{"formula": "clean Cu₂O(111)", "case": "S atom (bonded to H and C, and to Cu of the surface) of intact adsorbed EtSH, adsorbed at an areal density of 0.81/nm²", "xc": "r2SCAN+rVV10", "remark": "another termination may be more stable; the surface is metastable, as it has a lower form", "bond length S-H [Å]": 1.35, "bond length S-C [Å]": 1.84, "bond length S-Cu (to the surface) [Å]": 2.15, "height above the adsorbate-free surface's top heavy atom [Å]": 1.5}
{"formula": "α-cristobalite SiO₂(101) slab with single (Q3) silanols at a coverage of 4.9 nm⁻²", "case": "S atom (in C2H7NSSb; bonded to H and Sb) of the adsorbed product of the step O-Sb(NMe2)2* + H2S → O-Sb(NMe2)(SH)* + HNMe2 (earlier: Sb(NMe2)3 binds at O-H and loses NMe2 as HNMe2), adsorbed at an areal density of 0.61/nm²", "xc": "r2SCAN+rVV10", "remark": "the product may have lower forms", "bond length S-H [Å]": 1.34, "bond length S-Sb [Å]": 2.44, "height above the adsorbate-free surface's top heavy atom [Å]": 2.5}
{"formula": "amorphous HfO2 with 6.7 F per nm²", "case": "S atom (bonded to H and C, and to Hf of the surface) of intact adsorbed EtSH, coverage 0.84 per nm²", "xc": "r2SCAN+rVV10", "remark": "one small patch, and a learned potential made the glass; the surface is metastable, as it has a lower form", "bond length S-H [Å]": 1.35, "bond length S-C [Å]": 1.84, "bond length S-Hf (to the surface) [Å]": 2.78, "height above the adsorbate-free surface's top heavy atom [Å]": 0.0}